DFT results

With rev-vdW-DF2//r²SCAN+rVV10, we obtain for the etch step CF4(g) → CF3 (on 1 O and 1 Ti) + F (on 1 Ti), with the surface's Ti-O parted (CF4 breaking its C-F bond) on bare anatase TiO2(001) surface (1.28 nm² cell) (remark: not checked against measurements; a higher saddle may lie on the way; the saddle covers only a later part of the step; the surface is metastable, as it has a lower form) an activation barrier (from the adsorbed state) of 1.55 eV, a transition-state energy (relative to the separated reactants) of 1.41 eV and an overall barrier (largest rise from any state to a later one) of 1.55 eV. With RPBE//r²SCAN+rVV10, we obtain for the reaction O-SiH3* + H2O → O-SiH2(OH)* + H2 (co-reactant's ligand exchange; following O-H* + SiH3(NiPr2) → O-SiH3* + HNiPr2; the grafted Si is bonded to one O of the surface) on hydroxylated α-Al2O3(0001), with 15.3 bridging OH per nm² (1.37 nm² cell) (remark: r2SCAN+rVV10 missed its lab check on barriers) an activation barrier (from the adsorbed state) of 1.74 eV, a transition-state energy (relative to the separated reactants) of 1.49 eV and a reverse barrier (from the adsorbed products) of 2.32 eV. Calculations on the reaction Si3H8(g) → Si3H7* + H* (dissociative adsorption) at neighbouring atoms of two dimers in one row (bare Ge and bare Ge) on adsorbate-free Ge(001)-(2×1) (2.56 nm² cell) with RPBE//r²SCAN+rVV10 (remark: r2SCAN+rVV10 missed its lab check on barriers) yield an activation barrier (from the adsorbed state) of 0.12 eV, a transition-state energy (relative to the separated reactants) of 0.78 eV, a reverse barrier of 1.17 eV and an overall barrier (largest rise from any state to a later one) of 0.78 eV. Calculations on the ligand transfer F* + HCOOH → HCOO* + HF, which hands HCOO to a top Si atom (originally bonded to 3 O and 1 F) on F-covered amorphous SiO2 (4.1 F atoms/nm²) (1.45 nm² cell) with r²SCAN+rVV10 (remark: this method missed its lab check on barriers; one patch of a glass that a learned potential made; the surface is metastable, as it has a lower form) yield an activation barrier (from the adsorbed state) of 1.03 eV, a transition-state energy (relative to the separated reactants) of 0.44 eV, a reverse barrier (from the adsorbed products) of 0.44 eV and an overall barrier (largest rise from any state to a later one, desorption included) of 1.15 eV. With rev-vdW-DF2//r²SCAN+rVV10, we obtain for the reaction PH3(g) → PH2* + H* (dissociative adsorption) at the two atoms of one dimer (bare Si and bare Si) on 3C-SiC(001)-2×1 with H on all other surface sites (1.52 nm² cell) (remark: r2SCAN+rVV10 missed its lab check on barriers) an activation barrier (from the adsorbed state) of 0.39 eV, a transition-state energy (relative to the separated reactants) of -0.63 eV and a reverse barrier of 2.31 eV. With rev-vdW-DF2 on r²SCAN+rVV10 geometries, we obtain for the reaction Mg-O + NH3 → Mg-NH2 + H-O of one molecule with one Mg-O bond in CaMgSi2O6 (amorphous) (at one 1.97 Å bond picked for a low product, with the attacked Mg bonded to 4 O, and the leaving O to 1 Si and 2 Mg at angles of 112° and 125° to the bond) (remark: barely checked against measurements; a learned potential made the glass; other bonds change too; probably about 0.2 eV too low, to judge by coupled cluster on molecules; the search is unsure in glasses with a metal; includes the molecule's move from another atom, where it may react more easily; the attacked bond doesn't fully break) an activation barrier (from the molecule's lowest state beside the bond) of 1.46 eV. With HSE06-D3(BJ)//r²SCAN+rVV10 with a ωB97M-V cluster correction, we obtain for the etch step (*N)2(*NH)Si(OCH3) + HF(g) + H2O(g) → (*N)2SiF(OCH3)···*NH2 + H2O(g) (HF adding across the Si-N back bond (to *NH), with H2O as the proton's relay) on (0001) surface of β-Si3N4 terminated by NH2 (6.0 nm⁻²) and NH (6.0 nm⁻²) (1.50 nm² cell) (remark: r2SCAN+rVV10 missed its lab check on barriers) an activation barrier (from the adsorbed state) of 1.36 eV, a transition-state energy (relative to the separated reactants) of 0.03 eV and an overall barrier (largest rise from any state to a later one, desorption included) of 1.65 eV. With r²SCAN+rVV10, we obtain for the ligand transfer F* + BCl3 → Cl* + BFCl2, which hands Cl to the added Al atom (originally bonded to 5 F; already with 1 Cl in place of as many F) on defective α-AlF3(01-12) surface with one AlF3 added as an ad-unit (1.92 nm² cell) (remark: this method missed its lab check on barriers; a higher saddle may lie on the way; the barrier may be largely the molecule's release from another site; the saddle may be that of another motion) an activation barrier (from the adsorbed state) of 1.38 eV, a transition-state energy (relative to the separated reactants) of 0.28 eV, a reverse barrier (from the adsorbed products) of 1.00 eV and an overall barrier (largest rise from any state to a later one, desorption included) of 1.38 eV. Calculations on the reaction B2H6(g) → BH3* + BH3(g) (dissociative adsorption; one BH3 stays on the B atom) at the two atoms of one dimer (bare Ge and bare B) on Ge(001)-(2×1) with all other surface sites capped by H (2.56 nm² cell) with RPBE//r²SCAN+rVV10 (remark: r2SCAN+rVV10 missed its lab check on barriers; a higher saddle may lie on the way; no saddle was found) yield an activation barrier (from the start of the path) of 0.33 eV. Calculations on the reaction AsH* → As* + H* (decomposition of an adsorbed fragment; the group's H moves to a surface Ge atom that is two bonds from its site) bridging the two atoms of one dimer (Ge and Ge) on otherwise bare Si(001) 2×1 surface whose outermost layer is Ge (2.36 nm² cell) with rev-vdW-DF2//r²SCAN+rVV10 (remark: r2SCAN+rVV10 missed its lab check on barriers; the path was followed in a higher electronic state) yield an activation barrier of 0.91 eV and a reverse barrier of 0.45 eV. With rev-vdW-DF2//r²SCAN+rVV10, we obtain for the etch step *HfF4 + HF(g) → *HfF4-F + H (on 1 O), where F is shared with Hf (HF splitting its H-F bond) on F-covered amorphous HfO2 (6.7 F atoms/nm²) (at a site where one Hf atom starts bonded to O at 1.96, O at 2.03, O at 2.03, F at 2.16, F at 2.18, F at 2.25, F at 2.43 Å, 1.19 nm² cell) (remark: not checked against measurements; a barrierless path may exist; a higher saddle may lie on the way; one patch of a glass that a learned potential made; one site of one small amorphous model; the saddle covers only a later part of the step; the surface is metastable, as it has a lower form) an activation barrier (from the adsorbed state) of 0.39 eV and a transition-state energy (relative to the separated reactants) of -0.60 eV. Calculations on the reaction O-H* + O-AlEt2* → (O)2AlEt* + C2H6 (later ligand exchange; following O-H* + AlEt3 → O-AlEt2* + C2H6; the grafted Al is bonded to one O and one OH of the surface) on amorphous Ta2O5 with 4.7 OH/nm² (1.27 nm² cell) with HSE06-D3(BJ)//r²SCAN+rVV10 (remark: r2SCAN+rVV10 missed its lab check on barriers; one patch of a glass that a learned potential made) yield an activation barrier of 1.08 eV and a reverse barrier (from the adsorbed products) of 1.66 eV. Calculations on the etch step (*O)SiF3 + HCl(g) → *OH + SiClF3(g) (HCl breaking the last Si-O back bond; once the site has reacted with 2 HF; the site also has a dative bond to *NH2) on Si2N2O (amorphous, surface groups per nm²: 1.7 NH2, 3.4 OH, 3.4 NH) (at the Si that starts bonded to F at 1.64, F at 1.64, F at 1.67, N at 1.75 and O at 1.77 Å, whose 1.77 Å bond breaks, 1.18 nm² cell) with RPBE//r²SCAN+rVV10 (remark: r2SCAN+rVV10 missed its lab check on barriers; a higher saddle may lie on the way; a proton is already shared or passed in the adsorbed state; its edge-sharing tetrahedra may be unusually reactive; one patch of a glass that a learned potential made; one site of one small amorphous model; other bonds change too; the reference surface relaxed to a lower form; the surface is metastable, as it has a lower form) yield an activation barrier (from the start of the path) of 2.96 eV. Calculations on the etch step (*Si)2(*SiCl)SiCl + CF3(g) → (*Si)(*SiCl)SiCl(CF3) + *Si• (CF3• breaking the Si-Si back bond) on dimerized Si(100)-(2×1) with one terminal Si-Cl bond per dimer atom (1.18 nm² cell) with rev-vdW-DF2//r²SCAN+rVV10 (remark: r2SCAN+rVV10 missed its lab check on barriers; a higher saddle may lie on the way; a lower path may exist; semilocal DFT tends to lower or remove radicals' barriers) yield an activation barrier (from the adsorbed state) of 0.80 eV, a transition-state energy (relative to the separated reactants) of 0.68 eV, a reverse barrier of 0.90 eV and an overall barrier (largest rise from any state to a later one) of 0.80 eV. Calculations on the ligand transfer F* + AlCl(CH3)2 → CH3* + AlFCl(CH3), which hands CH3 to a top Zr atom (originally bonded to 6 F) on (-111) crystal plane of beta-phase ZrF4, as a surface (1.80 nm² cell) with r²SCAN+rVV10 (remark: this method missed its lab check on barriers; a higher saddle may lie on the way; a lower path may exist; the barrier may be largely the molecule's release from another site) yield an activation barrier (from the adsorbed state) of 0.37 eV, a transition-state energy (relative to the separated reactants) of -0.89 eV and a reverse barrier (from the adsorbed products) of 0.43 eV. Calculations on the reaction Si-C + CH3OH → Si-OCH3 + H-C of one molecule with one Si-C bond in Si42C10O64 model of amorphous silicon oxycarbide containing 9 at.% carbon and no hydrogen (at the bond with the lowest transition state found) with r²SCAN on r²SCAN+rVV10 geometries (remark: barely checked against measurements; the glass is a bond-switching model; probably about 0.2 eV too low, to judge by coupled cluster on molecules) yield an activation barrier (from the molecule's lowest state beside the bond) of 0.81 eV. With RPBE//r²SCAN+rVV10, we obtain for the ligand transfer F* + Si(CH3)4 → CH3* + SiF(CH3)3, which hands CH3 to a top In atom (originally bonded to 3 O and 3 F) on fluorinated bixbyite In2O3(111) with 3.4 F/nm² (1.78 nm² cell) (remark: r2SCAN+rVV10 missed its lab check on barriers; the reagent may bind far more strongly at the surface's O) an activation barrier (from the adsorbed state) of 2.10 eV and an overall barrier (largest rise from any state to a later one, desorption included) of 2.40 eV. With HSE06-D3(BJ)//r²SCAN+rVV10, we obtain for the reaction H2S(g) → SH* + H* (dissociative adsorption; SH goes to the Ga atom and H to the As atom) at two bonded surface atoms (bare Ga and bare As) on clean GaAs(111)A-2×2 (1.66 nm² cell) (remark: r2SCAN+rVV10 missed its lab check on barriers) an activation barrier (from the adsorbed state) of 0.71 eV, a transition-state energy (relative to the separated reactants) of 0.21 eV and a reverse barrier of 0.94 eV. With RPBE//r²SCAN+rVV10, we obtain for the reaction Ga (adatom) + Si (top layer) → Ga (top layer) + Si (adatom) (an adatom's exchange into the top layer) on bare Si(001)-(2×1) surface, biaxial strain −1.5% (2.29 nm² cell) (remark: not checked against measurements) an activation barrier (largest rise from a minimum to a saddle) of 1.63 eV and a reverse barrier (largest rise from a minimum to a saddle) of 0.91 eV. With rev-vdW-DF2//r²SCAN+rVV10, we obtain for the reaction MoF6 → MoF5* + F* (dissociative adsorption) on bare Cu(111) (0.88 nm² cell) (remark: r2SCAN+rVV10 missed its lab check on barriers; a higher saddle may lie on the way; its electronic state is in doubt; the path was followed in a higher electronic state) an activation barrier (from the adsorbed state) of 1.16 eV, a transition-state energy (relative to the separated reactants) of 0.35 eV and a reverse barrier of 0.09 eV. With rev-vdW-DF2//r²SCAN+rVV10, we obtain for the reaction O-ZnMe* + H2O → O-Zn(OH)* + CH4 (co-reactant's ligand exchange; following O-H* + ZnMe2 → O-ZnMe* + CH4; the grafted Zn is bonded to one O and one OH of the surface) on hydroxylated rutile SnO2(110) with terminal OH at 4.7 nm⁻² and bridging OH at 4.7 nm⁻² (1.29 nm² cell) (remark: r2SCAN+rVV10 missed its lab check on barriers; sensitive to the slab's thickness) an activation barrier (from the adsorbed state) of 1.12 eV and a transition-state energy (relative to the separated reactants) of 0.41 eV. With RPBE//r²SCAN+rVV10, we obtain for the reaction SiH4(g) → SiH3* + H* (dissociative adsorption; SiH3 goes to the P atom and H to the In atom) at two bonded surface atoms (bare In and bare P) on clean InP(111)A-2×2 (1.80 nm² cell) (remark: r2SCAN+rVV10 missed its lab check on barriers) an activation barrier (from the adsorbed state) of 1.16 eV, a transition-state energy (relative to the separated reactants) of 1.27 eV, a reverse barrier of 0.74 eV and an overall barrier (largest rise from any state to a later one) of 1.27 eV. Calculations on the reaction Si-Si + NH3 → Si-NH2 + H-Si of one molecule with one Si-Si bond in amorphous silicon nitride with excess silicon and 13 at.% incorporated H (SiN:H, simulated as Si52N56H16) (at one 2.37 Å bond picked for a low product, with the attacked Si bonded to 3 N and 1 Si, and the leaving Si to 3 N and 1 Si at angles of 98°, 98° and 117° to the bond) with r²SCAN+rVV10 (remark: barely checked against measurements; the glass is a bond-switching model; other bonds change too; probably about 0.2 eV too low, to judge by coupled cluster on molecules; includes the molecule's move from another atom, where it may react more easily) yield an activation barrier (from the molecule's lowest state beside the bond) of 1.83 eV. With RPBE//r²SCAN+rVV10, we obtain for the ligand transfer F* + AlCl(CH3)2 → CH3* + AlFCl(CH3), which hands CH3 to a top Ba atom (originally bonded to 7 F) on BaF2(111) surface (1.48 nm² cell) (remark: r2SCAN+rVV10 missed its lab check on barriers; a higher saddle may lie on the way; a lower path may exist) an activation barrier (from the adsorbed state) of 2.65 eV, a transition-state energy (relative to the separated reactants) of 1.62 eV, a reverse barrier (from the adsorbed products) of 1.64 eV and an overall barrier (largest rise from any state to a later one, desorption included) of 2.65 eV. Calculations on the reaction NH3(g) → NH2* + H* (dissociative adsorption; NH2 goes to the Ga atom and H to the N atom) at two bonded surface atoms (bare Ga and bare N) on +1.5% biaxially strained clean GaN(10-10) (1.35 nm² cell) with rev-vdW-DF2//r²SCAN+rVV10 (remark: r2SCAN+rVV10 missed its lab check on barriers) yield an activation barrier (from the adsorbed state) of 0.79 eV, a transition-state energy (relative to the separated reactants) of -0.67 eV and a reverse barrier of 1.07 eV. With RPBE//r²SCAN+rVV10, we obtain for the reaction SiH2(NEt2)2 → SiH2(NEt2)* + NEt2* (dissociative adsorption) on adsorbate-free TiN(100) (1.16 nm² cell) (remark: r2SCAN+rVV10 missed its lab check on barriers; crowded by its periodic images; its electronic state is in doubt) an activation barrier (from the adsorbed state) of 1.40 eV, a transition-state energy (relative to the separated reactants) of 1.62 eV, a reverse barrier of 0.47 eV and an overall barrier (largest rise from any state to a later one) of 1.62 eV. Calculations on the reaction Ga(C2H5)3(g) → Ga(C2H5)2* + C2H5* (dissociative adsorption; Ga(C2H5)2 goes to the N atom and C2H5 to the Al atom) at two top atoms that face each other across a trough (bare Al and bare N) on clean AlN(10-10) surface (1.23 nm² cell) with HSE06-D3(BJ)//r²SCAN+rVV10 (remark: r2SCAN+rVV10 missed its lab check on barriers; a higher saddle may lie on the way) yield an activation barrier (from the adsorbed state) of 0.56 eV, a transition-state energy (relative to the separated reactants) of -2.35 eV and a reverse barrier of 0.29 eV. With RPBE//r²SCAN+rVV10, we obtain for the reaction OH* + phenol → OPh* + H2O (surface group's replacement) on hydroxylated hexagonal La2O3(0001) surface with 10.0 OH/nm² (1.20 nm² cell) (remark: not checked against measurements; a barrierless path may exist; a higher saddle may lie on the way; the product isn't quite the equation's; the saddle covers only a later part of the step) an activation barrier (from an intermediate) of 0.07 eV, a transition-state energy (relative to the separated reactants) of 0.00 eV and an overall barrier (largest rise from any state to a later one, desorption included) of 0.07 eV. With rev-vdW-DF2//r²SCAN+rVV10, we obtain for the reaction O-MoF5* + H2O → O-MoF4(OH)* + HF (co-reactant's ligand exchange; following O-H* + MoF6 → O-MoF5* + HF; the grafted Mo is bonded to one O and one OH of the surface) on amorphous InGaZnO4 with 6.9 OH/nm² (1.16 nm² cell) (remark: r2SCAN+rVV10 missed its lab check on barriers; a higher saddle may lie on the way; one patch of a glass that a learned potential made; the saddle may be that of another motion) an activation barrier (largest rise from a minimum to a saddle) of 0.52 eV, a transition-state energy (relative to the separated reactants) of -0.34 eV, a reverse barrier (largest rise from a minimum to a saddle) of 0.40 eV and an overall barrier (largest rise from any state to a later one, desorption included) of 0.94 eV. Calculations on the ligand transfer F* + BCl3 → Cl* + BFCl2, which hands Cl to a top La atom (originally bonded to 9 F; already with 2 Cl in place of as many F) on LaF3(0001) surface (1.33 nm² cell) with HSE06-D3(BJ)//r²SCAN+rVV10 (remark: r2SCAN+rVV10 missed its lab check on barriers; other bonds change too; the saddle may be that of another motion) yield an activation barrier (from the adsorbed state) of 0.26 eV, a transition-state energy (relative to the separated reactants) of -1.08 eV and a reverse barrier (from the adsorbed products) of 0.20 eV. Calculations on the reaction Ge-Se + HCl → Ge-Cl + H-Se of one molecule with one Ge-Se bond in amorphous GeSe (at the bond with the lowest transition state found) with PBE0-D3(BJ) on r²SCAN+rVV10 geometries (remark: barely checked against measurements; a learned potential made the glass; probably about 0.2 eV too low, to judge by coupled cluster on molecules; the molecule may have easier ways to react; the attacked bond doesn't fully break) yield an activation barrier (from the molecule's lowest state beside the bond) of 0.91 eV. Calculations on the ligand transfer F* + CF3COOH → CF3COO* + HF, which hands CF3COO to a top Li atom (originally bonded to 5 F) on LiF(100) surface (1.18 nm² cell) with rev-vdW-DF2//r²SCAN+rVV10 (remark: r2SCAN+rVV10 missed its lab check on barriers; a lower path may exist; no saddle was found; the barrier may be largely the molecule's release from another site; the ligand ends on another atom) yield an activation barrier (from the adsorbed state) of 0.95 eV.